DFT results

HSE06 on r2SCAN geometries gives an In atom (bonded to 5 O at 2.00 to 2.39 Å) in amorphous ternary oxide containing indium and gallium in a mole ratio of 2 to 1 (undefected host, quenched structure no. 4) (remark: such values missed their lab check, which had only other elements; a learned potential made the glass) an indium-115 quadrupolar coupling C_Q of 328 MHz.
r2SCAN on HSE06 geometries predicts that a substitutional Os impurity at the Ge site (Os_{Ge}) in rutile germanium dioxide [P4₂/mnm, no. 136] (charge +1, spin 3/2, about D2h symmetry, nucleus: O with 2 Ge at 1.89 Å and 1 Os at 1.94 Å, 1.94 Å from the atom with the most spin, mean of 2 alike) (remark: the ground state is unsure) has an oxygen-17 quadrupole coupling constant (QCC) of 6.95 MHz and a net unpaired spin inside the atomic Voronoi polyhedron of 0.111 electrons.
HSE06-D3(BJ)//r2SCAN+rVV10 gives the reaction O-Ti(OiPr)3* + H2O → O-Ti(OH)(OiPr)2* + iPrOH (co-reactant's ligand exchange; following O-H* + Ti(OiPr)4 → O-Ti(OiPr)3* + iPrOH; the grafted Ti is bonded to two O and one OH of the surface) on hydroxylated m-ZrO₂(001) slab carrying 7.5 bridging OH groups per square nanometre (A_cell = 1.07 nm²) (remark: not checked against measurements) a reactant adsorption energy (negative if bound) of -0.84 eV, an overall reaction energy ΔE (isolated reactants → isolated products) of 0.37 eV, a ΔE_rxn from separated reactants to products still adsorbed on the surface of -0.66 eV and a ΔE_des (gaseous product) of 1.03 eV.
r2SCAN+rVV10 gives a free-standing β-Ga₂O₃ (001) slab (C2/m phase) with 6 cation layers (indexing cell 12.2 × 3.0 × 5.8 Å, biaxial strain: -2%, adsorbates: none) (remark: not checked against measurements; the k-mesh can miss a band edge) a mean ionization potential (IP) of the top and bottom surfaces of 8.43 eV, an EA (average of both surfaces) of 6.46 eV and a calculated VBM–CBM gap (counting any surface states) of 1.97 eV.
PBEsol ΔSCF on r2SCAN+rVV10 geometries predicts that a Si atom (bonded to 4 O) of intact adsorbed Si(OEt)4 on amorphous Al₂O₃ with 7.2 OH groups/nm² (adsorbed at an areal density of 0.45/nm²) (remark: not checked against measurements; one small patch, and a learned potential made the glass; the surface is metastable, as it has a lower form) has a core-level Si 2p3/2 binding-energy shift (relative to Si bonded to 4 O in gaseous Si(OEt)4) of 0.73 eV.
PBEsol on HSE06 geometries predicts that Mn on Ga's site next to O on N's site in wurtzite GaN [P63mc] (charge 0, spin 5/2, about Cs symmetry, nucleus: Mn with 3 N at 2.05 Å and 1 O at 2.16 Å, part of the defect and with the most spin) (remark: not checked against measurements) has an e²Qq/h (⁵⁵Mn) of 51.9 MHz.
DFT-r2SCAN gives interstitial O near the interface of amorphous Al2O3 on amorphous InGaZn4O7 (0.3 Å into the amorphous Al2O3 from interface 2, bonded to 3 Al at charge 0, bonded to 3 Al at charge -2, Fermi level at the VBM of amorphous InGaZn4O7, against O2 molecules) (remark: one site in one model; the defect moves or rebonds away from this site; not checked against measurements) a formation energy (q = 0) of 0.52 eV.
RPBE gives a near-interface V_O at Ge(001)/GeO₂, interface model 2 (1.5 Å into the Ge from interface 1, total charge 0, reaction: Ge-Ge + H2 → Ge-H + H-Ge) (remark: one path at one site in one model; the products have a lower arrangement; not checked against measurements) a reverse activation energy of 1.13 eV and a reaction energy, ΔE of 1.32 eV.
DFT-r2SCAN gives Zn substituting for Al at the Σ5 (310)[001] symmetric tilt grain boundary in θ-CuAl2 (solute coverage of 2.2 nm⁻²) (remark: may include another fault beside the boundary) a shortest Zn–Cu interatomic distance of 2.41 Å, a shortest Zn–Al interatomic distance of 2.57 Å, a Q_Bader of solute Zn of -0.46 e and an additional expansion perpendicular to the boundary plane vs. the clean boundary of -0.04 Å.
ωB97M-V//ωB97X-D3(BJ) gives the gas-phase ligand-exchange reaction WO₂Cl₂ + SiH₂Cl₂ → WH(O)₂Cl + SiHCl₃ (remark: not checked against measurements) a singlet TS enthalpy relative to isolated reactants (T = 298 K) of 104.2 kJ/mol.
ωB97M-V//ωB97X-D3(BJ) predicts that the gas-phase dissociative electron attachment e⁻ + NbCl4(OtBu) → NbCl3(OtBu) + Cl⁻ (remark: not checked against measurements) has a thermochemical threshold at 0 K of -0.52 eV.
PBEsol on rescaled r2SCAN geometries predicts that vacancy-trapped nitrogen in tantalum [Im-3m, no. 229] (nitrogen with 6 Ta in its first coordination shell) (remark: not checked against measurements) has an interstitial N–vacancy binding energy without zero-point correction (positive = attractive) of 0.38 eV and an Eb(N–vacancy) for interstitial N (positive = bound, incl. r²SCAN ZPE) of 0.38 eV.
rev-vdW-DF2 gives the band of the bend of OH bonded to Si (mixed with the motion of the slab's own bonds; Si-O stretch of OH bonded to Si; the lower in wavenumber of 2 such; 2 modes per cell) at the reacting site before the step O-HfCl3* + N2H4 → O-HfCl2(NHNH2)* + HCl (earlier: HfCl4 binds at O-H and loses Cl as HCl) on (101) surface of α-cristobalite SiO₂ with 4.9 Q³ silanols/nm² (1.6 nm² per periodic cell) (remark: such values missed their lab check in r2SCAN+rVV10; less sure, as it couples to atoms that were held) an intensity-weighted centroid of the harmonic frequencies of 847 cm⁻¹.
rev-vdW-DF2 gives the reaction AlH* → Al* + H* on Al/Cu-terminated η2-CuAl(001) (axes b < c < a) (remark: this method missed its lab check) a transition-state energy relative to the adsorbed reactant of 0.59 eV.
DFT (LDA) gives a rutile cell of 8 TiO₂ formula units with 2 Ti replaced with Ga and 1 O atom removed (lowest-energy arrangement considered, (110) film with in-plane lattice parameters fixed to those of MoO₂, SG P1) (remark: not checked against measurements; for one orientation of the dopants; the film keeps a shear from its dopants' order) an in-plane misfit strain from the basal lattice constant (tensile positive) of 5.82 % and an in-plane epitaxial strain applied through c (positive for tension) of -6.38 %.
HISS predicts that F on Te's site in zinc-blende CdTe [F-43m] (net spin 1 μB at charge 0 and 0 μB at charge -1) (remark: one charge is never the lowest (negative U); it has rearranged away from the named sites; such values missed their lab check) has a vertical photoionisation energy for electron release from charge state -1 of 1.30 eV and a vertical optical emission energy, defect to valence band, charge -1 before capture of 0.54 eV.
LAK on r2SCAN geometries predicts that ZnO (P63mc) with Ce on 2.78% of the Zn sites (1.2×10²¹ cm⁻³) (periodic array of neutral dopants, at the undoped r2SCAN lattice, site symmetry m, no spin-orbit coupling) (remark: not checked against measurements; another form is close in energy, and other methods may prefer it) has a Fermi level relative to the conduction band minimum of the undoped host at the same electron concentration with a jellium background of 1.185 eV.
RPBE//r2SCAN+rVV10 gives the etch step (*Si)2SiBr2 + Br2(g) → (*Si)SiBr3 + *SiBr (Br2 breaking the Si-Si back bond; once the site has reacted with 1 Br2) on Si(100) 2×1 with both atoms of every dimer bearing one Br (1.18 nm² slab cell) (remark: r2SCAN+rVV10 missed its lab check on barriers; a higher saddle may lie on the way; a ligand bridges two atoms, which the equation doesn't show; a lower path may exist; includes the strain of a crowded layer; one ligand starts as a bridge to another atom; other bonds change too; the saddle covers only a later part of the step; the saddle covers only part of the step) a reverse activation energy of 1.95 eV.
DFT-r2SCAN predicts that W on a grain-boundary Sc site in L12 Al₃Sc (Σ11 symmetric tilt, plane (113), axis [1-10]) (one solute per 1.11 nm² of boundary area) (remark: not checked against measurements) has a Rice-Wang change in cleavage work per impurity atom (negative when embrittling), impurity at its minimum-energy site on either cleaved surface of 0.21 eV, a solute-induced change in work of separation, with the solute at its most stable site on either fracture surface of 0.03 J m⁻² and a surface segregation energy from a substitutional site in bulk Al₃Sc, solute at its most stable site on either fracture surface (negative if bound) of -0.67 eV.
DFT-r2SCAN predicts that amorphous Ru₄₆W₂₈N₂₆ with one W atom replaced by K (averaged over sites) (remark: not checked against measurements; a learned potential made the glass; only 2 sites gave a value) has a ΔE_sub, reference: bulk K, bulk W of 3.34 eV.
ωB97M-V/SMD//B3LYP-D4 gives the aqueous cleavage of the Si-H bond of SiH(CH3)2-H (a cluster model of hydrogen-rich SiC or SiCO) by water (3 further explicit waters, in pure water, direct path with no adduct) (remark: this method missed its lab check) an E_elec(RC) rel. to isolated reactants of -15.4 kJ/mol, a relative electronic energy of the TS (Si-O formation, Si-H cleavage, 4 H transfers) vs. separated reactants of 113.8 kJ/mol and an electronic energy of the post-reaction complex with respect to the separated reactants of -72.1 kJ/mol.
transition-state theory with Eckart tunneling on r2SCAN-D4//ωB97X-D3(BJ) gives the ligand redistribution between SiH₂(OCH₃)₂ and SiH₄ in the gas phase, giving 2 SiH₃OCH₃ (remark: not checked against measurements; part of the path wasn't followed, so the barrier may be higher) a log₁₀ of the rate coefficient in cm³ molecule⁻¹ s⁻¹ at 100 °C in the high-pressure limit of -27.6, a log₁₀ of the rate coefficient in cm³ molecule⁻¹ s⁻¹ at 200 °C in the high-pressure limit of -24.6, a log₁₀ of the rate coefficient in cm³ molecule⁻¹ s⁻¹ at 300 °C in the high-pressure limit of -22.7 and a log₁₀ of the rate coefficient in cm³ molecule⁻¹ s⁻¹ at 400 °C in the high-pressure limit of -21.2.
HSE06-D3(BJ)//r2SCAN+rVV10 gives the reaction SnH2* → SnH* + H* (decomposition of an adsorbed fragment; the group's H moves to a surface Ge atom that is two bonds from its site) bridging the two atoms of one dimer (Ge and Ge) on Si(001)-2×1 slab with Ge as its top layer and no other adsorbates (A_cell = 2.36 nm²) (remark: its k-points omit Γ, so the gap may be too wide) a calculated electronic gap of the thin slab model with its surface states prior to the reaction step of 1.17 eV, an energy of the slab's highest occupied state with respect to vacuum prior to reaction of -5.26 eV, a slab ε_LUMO referenced to the vacuum level (before reaction) of -4.08 eV, a calculated HOMO–LUMO gap of the thin slab at the TS (including surface states) of 1.24 eV and a calculated final-state thin-slab band gap (products adsorbed, surface states included) of 1.12 eV.
rev-vdW-DF2//r2SCAN+rVV10 predicts that initially bare InP(110), after adsorbing 8.2 Br per nm² (1.47 nm² cell) (remark: a rebuilt layer, which a real surface needn't reach; r2SCAN+rVV10 missed its lab check on level shifts) has a change in vacuum level on surface modification, aligned to the potential in the slab interior of 1.54 eV.
r2SCAN+rVV10 predicts that an individual Pd adatom on the (2×1) reconstruction of Ge(100) with all dimer atoms singly H-terminated (remark: this method missed its lab check on metal adatoms; one such structure, met by chance) has an Ead from the free atom, after surface incorporation or rearrangement of -3.563 eV.
r2SCAN+rVV10 gives a surface Cu atom (bonded to 8 Cu, and to Si of the adsorbate; level with the adsorbate-free surface's top heavy atom; one of 2 alike) beside the adsorbed product of the step SiH2Cl2 → SiH2Cl* + Cl* on adsorbate-free Cu(100) (adsorbed at an areal density of 0.99/nm²) (remark: the product may have lower forms) a Cu-Cu bond length (min) of 2.46 Å, a largest bond length d(Cu–Cu) of 2.54 Å and a Cu–Si bond length to the adsorbate of 2.41 Å.
ωB97M-V//ωB97X-D3(BJ) predicts that the gas-phase dissociative ionization e⁻ + CrCp(CO)(NO) → CrCp(CO)⁺ + NO + 2 e⁻ (remark: not checked against measurements; spin-contaminated) has a thermochemical threshold at 0 K of 8.45 eV.
DFT-r2SCAN gives cleavage along the (0001) plane of platinum cobalt oxide [R-3m, no. 166] (delafossite, cut between planes 2.00 Å apart, O-terminated on one side and Pt-terminated on the other) (remark: r2SCAN probably overstates the clean faces' magnetism) a maximum local magnetic moment at a rigid opening of 0.8 Å of 0.28 μB, a maximum local magnetic moment at a rigid opening of 1.05 Å of 0.37 μB, a maximum local magnetic moment at a rigid opening of 1.4 Å of 0.56 μB, a maximum local magnetic moment at a rigid opening of 1.9 Å of 0.69 μB, a maximum local magnetic moment at a rigid opening of 2.6 Å of 0.72 μB and a maximum local magnetic moment at a rigid opening of 3.6 Å of 0.74 μB.
r2SCAN molecular dynamics predicts that a PKA on the O sublattice of IGZO (Ga/Zn-ordered layered cell with b shortest and c longest, coordinated by 2 Ga and 2 Zn, 182-atom cell, 0 K, kick direction [0.73 1 0.09], 38° off the closest bond direction, missing the O atom 3.2 Å downrange by 0.5 Å) (remark: this method missed its lab check in oxides; may be off, as a trajectory didn't conserve energy well; may depend on the k-points and the cell's size) has a TDE for any surviving defect of 15.0 eV and a displacement threshold Td for generating any Frenkel pair of 15.0 eV.
r2SCAN+rVV10 + harmonic transition-state theory on rescaled r2SCAN geometries and vibrations gives H migration by the interstitial mechanism in CoSi [P213] (no tunneling, under 1 bar of H2, as if the solution stayed dilute and no compound formed) (remark: not checked against measurements; one hop wasn't confirmed by a DFT saddle, so a barrier may be higher) a log10 P (permeability in atoms/m/s, T = 100 °C) of -5.9, a log10 P (permeability in atoms/m/s, T = 400 °C) of 5.3 and a log10 P (permeability in atoms/m/s, T = 800 °C) of 10.6.
DFT-HSE06 gives an nitrogen vacancy with O added, close to the interface between SiO₂ and Si₃N₄ (in the amorphous Si₃N₄, 0.7 Å away from interface 1) (remark: one site in one model; the defect moves or rebonds away from this site; not checked against measurements) a passivation reaction energy referenced to O₂ molecules, with the Fermi level at mid-gap of amorphous Si₃N₄ (negative = exothermic) of -5.07 eV and a H₂O passivation energy with H₂ as by-product, negative when exothermic, Fermi level mid-gap in amorphous Si₃N₄ of -2.45 eV.
DFT-r2SCAN gives a substitutional La impurity at the Hf site complexed with a substitutional Sn impurity at the Hf site (La_{Hf}–Sn_{Hf}) in monoclinic hafnium oxide [P2₁/c, no. 14] (most stable geometry for each charge state) (remark: not checked against measurements) a charge-state transition level (0/-1) referenced to the VBM of 0.40 eV, a ∂(ε(0/-1) − E_VBM)/∂P of 7 meV/GPa and a pressure coefficient of the energy separation from the (0/-1) level up to the CBM of -2 meV/GPa.